Simulation summary

1. Si on the Al sublattice at the Σ5 (310)[001] symmetric tilt GB of Cu3Au-type Al3Sc, 1.06 nm² per solute atom: PBEsol (remark: not checked against measurements) Δ(2γ_int) per solute atom in the Rice-Wang model, solute at its most stable site on either fracture surface (negative = embrittling) -0.17 eV
2. C interstitial at the coincidence-site-lattice interface between NiAl(110) and Ta-terminated TaN(0001) with the WC structure, solute coverage 1 atom per 1.51 nm², 13:20 coincidence cell, 16.1° rotation, TaN strained 1.5% and -0.6%: RPBE (remark: the same calculation in r2SCAN missed its lab check; an idealized interface, with no sites tried inside the TaN; a lower, rearranged form isn't counted; the conductor would break within itself first) effect of solute on work of separation, per solute atom, Rice-Wang (positive = cohesion-enhancing, negative = embrittling), NiAl-side fracture surface carrying the solute 1.00 eV
3. Zn at the hcp Ru Σ7 (21-30)[0001] symmetric tilt GB, 0.61 nm² per solute atom: PBEsol (remark: only its sign in r2SCAN was checked against measurements; the host has moments that may be an artifact) Δ(2γ_int) per solute atom in the Rice-Wang model, solute in the as-cleaved position (negative = embrittling) -0.60 eV
4. Co at the coincidence interface of Rh(111) with Si-terminated 3C-SiC(111), one solute atom per 0.75 nm², matched at 4:3 surface cells, rotated by 30°, SiC strained by 0.7% and 0.7%: r2SCAN (remark: this method missed its lab check; an idealized interface, with no sites tried inside the SiC; may not be fully relaxed; the conductor would break within itself first) solute-induced change in the work of separation per solute atom in the Rice-Wang model, solute on the Rh side after fracture (negative = embrittling) -0.19 eV, change in the Griffith work of interfacial separation due to the solute (solute on the Rh fracture surface) -0.04 J/m^2
5. N at the Σ5 (001) twist GB in fcc Rh, 0.72 nm² per solute atom: r2SCAN (remark: only its sign was checked against measurements) Δ(2γ_int) per solute atom in the Rice-Wang model, solute at its most stable site on either fracture surface (negative = embrittling) -1.52 eV, Δ(2γ_int), solute at its most stable site on either fracture surface -0.34 J/m^2
6. H at the coincidence interface of Al(111) with Al2-terminated α-Al2O3(0001), one solute atom per 0.83 nm², matched at 3:1 surface cells, rotated by 30°, Al2O3 strained by 2.8% and 2.8%: r2SCAN (remark: this method missed its lab check; an idealized interface, with no sites tried inside the Al2O3; the interface's composition is only metastable; the fracture surfaces are metastable; may not be fully relaxed; the host has moments that may be an artifact; the conductor would break within itself first) effect of solute on work of separation, per solute atom, Rice-Wang (positive = cohesion-enhancing, negative = embrittling), Al2O3-side fracture surface carrying the solute -1.15 eV, change in interfacial work of separation ΔW_sep per area, solute on the Al2O3 side after fracture -0.22 J/m^2
7. interstitially dissolved O at the (112)[1-10] symmetric tilt boundary in C11b MoSi2, 0.82 nm² per solute atom: RPBE (remark: not checked against measurements) Δ(2γ_int) per solute atom in the Rice-Wang model, solute in the as-cleaved position (negative = embrittling) -2.10 eV
8. substitutional Si on Sc sites at the Al3Sc(111)/TaN(0001) interface (WC-type TaN, Ta-terminated), solute coverage 1 atom per 0.87 nm², 1:4 coincidence cell, 0° rotation, TaN strained -1.6% and -1.6%: PBEsol (remark: the same calculation in r2SCAN missed its lab check; an idealized interface, with no sites tried inside the TaN; the conductor would break within itself first) effect of solute on work of separation, per solute atom, Rice-Wang (positive = cohesion-enhancing, negative = embrittling), TaN-side fracture surface carrying the solute -0.05 eV
9. B substituting for Si at the coincidence interface of tetragonal MoSi2(110) with β-Si3N4(0001), solute coverage 1 atom per 0.53 nm², 3:1 coincidence cell, 29.9° rotation, Si3N4 strained 3.1% and 2.8%: PBEsol (remark: the same calculation in r2SCAN missed its lab check; an idealized interface, with no sites tried inside the Si3N4; the fracture surfaces are metastable; includes a transfer of charge that parted faces wouldn't have) effect of solute on work of separation, per solute atom, Rice-Wang (positive = cohesion-enhancing, negative = embrittling), Si3N4-side fracture surface carrying the solute 1.55 eV
10. Th at the Ir(111)/TiN(111) coincidence interface with Ti-terminated TiN, solute coverage 1 atom per 1.02 nm², 16:13 coincidence cell, 13.9° rotation, TiN strained 0.8% and 0.8%: r2SCAN (remark: this method missed its lab check; an idealized interface, with no sites tried inside the TiN; the conductor would break within itself first) effect of solute on work of separation, per solute atom, Rice-Wang (positive = cohesion-enhancing, negative = embrittling), TiN-side fracture surface carrying the solute 0.11 eV, change in interfacial work of separation ΔW_sep per area, solute on the TiN side after fracture 0.02 J/m^2
11. C in an interstice of the coincidence-type interphase boundary between (110)-oriented tetragonal MoSi2 and (0001)-oriented, N-terminated WC-type TaN, solute coverage 1 atom per 0.71 nm², 4:9 coincidence cell, 0.1° rotation, TaN strained 2.8% and 2.5%: RPBE (remark: the same calculation in r2SCAN missed its lab check; an idealized interface, with no sites tried inside the TaN; the fracture surfaces are metastable) effect of solute on work of separation, per solute atom, Rice-Wang (positive = cohesion-enhancing, negative = embrittling), TaN-side fracture surface carrying the solute 1.07 eV
12. tetragonal-phase WSi2(110) / TiN(111) (Ti-terminated) coincidence interface containing interstitial F, solute coverage 1 atom per 0.71 nm², 4:9 coincidence cell, 0.2° rotation, TiN strained 1.2% and 0.4%: r2SCAN (remark: this method missed its lab check; an idealized interface, with no sites tried inside the TiN; the conductor would break within itself first) effect of solute on work of separation, per solute atom, Rice-Wang (positive = cohesion-enhancing, negative = embrittling), WSi2-side fracture surface carrying the solute -2.50 eV, change in interfacial work of separation ΔW_sep per area, solute on the WSi2 side after fracture -0.57 J/m^2
13. O at the Rh(111)/TiN(001) coincidence interface, solute coverage 1 atom per 1.00 nm², 16:11 coincidence cell, 4.3° rotation, TiN strained 2.4% and -0.8%: PBEsol (remark: the same calculation in r2SCAN missed its lab check; an idealized interface, with no sites tried inside the TiN) solute-induced change in the work of separation per solute atom in the Rice-Wang model, solute on the Rh side after fracture (negative = embrittling) -1.49 eV
14. Ir (fcc) sigma-9 (114)[1-10] symmetric tilt boundary containing F, 1.25 nm² per solute atom: PBEsol (remark: only its sign in r2SCAN was checked against measurements; the parted cell's thin grains changed as it relaxed) Δ(2γ_int) per solute atom in the Rice-Wang model, solute at its most stable site on either fracture surface (negative = embrittling) -3.36 eV
15. O at the symmetric Σ7 [-111] tilt grain boundary on the (321) plane in bcc Mo, 0.93 nm² per solute atom: PBEsol (remark: only its sign in r2SCAN was checked against measurements) Δ(2γ_int) per solute atom in the Rice-Wang model, solute at its most stable site on either fracture surface (negative = embrittling) -1.69 eV
16. C substituting for Si at the coincidence interface of Si-terminated NiSi2(111) with Ti-terminated TiN(111), solute coverage 1 atom per 0.88 nm², 7:12 coincidence cell, 10.9° rotation, TiN strained -2.8% and -2.8%: RPBE (remark: the same calculation in r2SCAN missed its lab check; an idealized interface, with no sites tried inside the TiN; the conductor would break within itself first) effect of solute on work of separation, per solute atom, Rice-Wang (positive = cohesion-enhancing, negative = embrittling), NiSi2-side fracture surface carrying the solute 1.62 eV
17. Ru substitution for Al at the (101)[010] symmetric tilt GB in CuAl2 (θ phase), 0.92 nm² per solute atom: PBEsol (remark: not checked against measurements; a lower structure of the clean boundary exists) Δ(2γ_int) per solute atom in the Rice-Wang model, solute at its most stable site on either fracture surface (negative = embrittling) 0.46 eV
18. Cl substituting for Ir at the Σ3 (112)[1-10] symmetric tilt grain boundary in CsCl-type IrAl, one solute atom per 0.88 nm²: PBEsol (remark: not checked against measurements) Δ(2γ_int) per solute atom in the Rice-Wang model, solute at its most stable site on either fracture surface (negative = embrittling) -4.95 eV
19. Σ5 (310)[001] symmetric tilt coincidence-site-lattice boundary in CsCl-type NiAl with Cl occupying the Ni site, 0.78 nm² per solute atom: RPBE (remark: not checked against measurements) Δ(2γ_int) per solute atom in the Rice-Wang model, solute at its most stable site on either fracture surface (negative = embrittling) -3.85 eV
20. C substituting for Si at the (131) twin boundary in C54 TiSi2, one solute atom per 0.73 nm², with a the shortest axis and c the longest: RPBE (remark: not checked against measurements) Δ(2γ_int) per solute atom in the Rice-Wang model, solute in the as-cleaved position (negative = embrittling) 0.13 eV
21. S occupying Si sites at the coincidence-lattice interface of tetragonal MoSi2(110) against Ti-terminated TiN(111), solute coverage 1 atom per 0.71 nm², 4:9 coincidence cell, 0.1° rotation, TiN strained 0.9% and 0.6%: PBEsol (remark: the same calculation in r2SCAN missed its lab check; an idealized interface, with no sites tried inside the TiN; the conductor would break within itself first) effect of solute on work of separation, per solute atom, Rice-Wang (positive = cohesion-enhancing, negative = embrittling), TiN-side fracture surface carrying the solute -2.25 eV
22. F at the Mo/β-Si3N4 coincidence phase boundary, (110) plane of Mo against (0001) plane of β-Si3N4, solute coverage 1 atom per 1.05 nm², 15:2 coincidence cell, 19.5° rotation, Si3N4 strained 3.6% and 1.5%: r2SCAN (remark: this method missed its lab check; an idealized interface, with no sites tried inside the Si3N4; a lower, rearranged form isn't counted; the fracture surfaces are metastable; includes a transfer of charge that parted faces wouldn't have) effect of solute on work of separation, per solute atom, Rice-Wang (positive = cohesion-enhancing, negative = embrittling), Si3N4-side fracture surface carrying the solute -2.04 eV, change in interfacial work of separation ΔW_sep per area, solute on the Si3N4 side after fracture -0.31 J/m^2
23. Ru substituting for Si at the Σ11 (113)[1-10] symmetric tilt grain boundary in fluorite CoSi2, one solute atom per 0.94 nm²: r2SCAN (remark: not checked against measurements; the host has moments that may be an artifact; the fracture surfaces are metastable) Δ(2γ_int) per solute atom in the Rice-Wang model, solute in the as-cleaved position (negative = embrittling) 0.72 eV, solute-induced change in work of separation, without solute migration to a more stable surface site 0.12 J/m^2, E_seg^FS (substitutional in bulk CoSi2 → as-cleaved surface site, negative = bound) -0.28 eV
24. interstitially dissolved C at the (112)[1-10] symmetric tilt boundary in C11b WSi2, 0.82 nm² per solute atom: RPBE (remark: not checked against measurements) Δ(2γ_int) per solute atom in the Rice-Wang model, solute in the as-cleaved position (negative = embrittling) -0.84 eV
25. Si at the Cu/β-Si3N4 coincidence phase boundary, (111) plane of Cu against (0001) plane of β-Si3N4, solute coverage 1 atom per 0.50 nm², 9:1 coincidence cell, 0° rotation, Si3N4 strained -0.3% and -0.3%: r2SCAN (remark: this method missed its lab check; an idealized interface, with no sites tried inside the Si3N4; the conductor would break within itself first; the fracture surfaces are metastable; includes a transfer of charge that parted faces wouldn't have) effect of solute on work of separation, per solute atom, Rice-Wang (positive = cohesion-enhancing, negative = embrittling), Si3N4-side fracture surface carrying the solute 0.58 eV, change in interfacial work of separation ΔW_sep per area, solute on the Si3N4 side after fracture 0.19 J/m^2
26. As substituting for Si at the coincidence interface of Si-terminated CoSi2(111) with two sheets of graphene, 1 solute per 1.10 nm², 3:7 surface-cell coincidence, twist 10.9°, graphene strain 0.1% and 0.1%: rev-vdW-DF2 (remark: the same calculation in r2SCAN missed its lab check; an idealized interface, with no sites tried inside the graphene) effect of solute on work of separation, per solute atom, Rice-Wang (positive = cohesion-enhancing, negative = embrittling), CoSi2-side fracture surface carrying the solute -0.03 eV
27. hydrogen at the [1-10] tilt Σ11 (113) symmetric coincidence-site-lattice grain boundary in FCC Cu, 0.85 nm² per solute atom: PBEsol (remark: only its sign in r2SCAN was checked against measurements) Δ(2γ_int) per solute atom in the Rice-Wang model, solute at its most stable site on either fracture surface (negative = embrittling) -0.58 eV
28. interfacial F in the Ir(111)/Al2O3(0001) coincidence interface (alpha polymorph of Al2O3, Al-terminated), solute coverage 1 atom per 0.77 nm², 3:1 coincidence cell, 30° rotation, Al2O3 strained -1.1% and -1.1%: RPBE (remark: the same calculation in r2SCAN missed its lab check; an idealized interface, with no sites tried inside the Al2O3; the cell's two interfaces act on each other across the thin layer) solute-induced change in the work of separation per solute atom in the Rice-Wang model, solute on the Ir side after fracture (negative = embrittling) -2.18 eV
29. interfacial N at coincident Ru(0001)/low-quartz SiO2(0001) (O-terminated), solute coverage 1 atom per 0.82 nm², 13:4 coincidence cell, 13.9° rotation, SiO2 strained -0.9% and -0.9%: RPBE (remark: the same calculation in r2SCAN missed its lab check; an idealized interface, with no sites tried inside the SiO2; the fracture surfaces are metastable; the bare oxygen-rich face may have a lower form) solute-induced change in the work of separation per solute atom in the Rice-Wang model, solute on the Ru side after fracture (negative = embrittling) -1.21 eV
30. substitutional C on Si sites at the (101) twin boundary of MnP-type NiSi, 1.01 nm² per solute atom: RPBE (remark: not checked against measurements; the fracture surfaces are metastable) Δ(2γ_int) per solute atom in the Rice-Wang model, solute in the as-cleaved position (negative = embrittling) -0.65 eV
31. interstitial C at the metastable form of the coincidence interface of Si-terminated NiSi2(111) with O-terminated α-quartz SiO2(0001), one solute atom per 0.88 nm², matched at 7:4 surface cells, rotated by 19.1°, SiO2 strained by 2.4% and 2.4%: RPBE (remark: the same calculation in r2SCAN missed its lab check; an idealized interface, with no sites tried inside the SiO2; the partner has distorted; the clean interface may be only metastable; the conductor would break within itself first; the fracture surfaces are metastable; the bare oxygen-rich face may have a lower form) effect of solute on work of separation, per solute atom, Rice-Wang (positive = cohesion-enhancing, negative = embrittling), NiSi2-side fracture surface carrying the solute -0.29 eV
32. N at the coincidence interface of Ir(111) with N-terminated WC-type TaN(0001), solute coverage 1 atom per 1.02 nm², 16:13 coincidence cell, 13.9° rotation, TaN strained 2.7% and 2.7%: PBEsol (remark: the same calculation in r2SCAN missed its lab check; an idealized interface, with no sites tried inside the TaN; the fracture surfaces are metastable) solute-induced change in the work of separation per solute atom in the Rice-Wang model, solute on the Ir side after fracture (negative = embrittling) -2.36 eV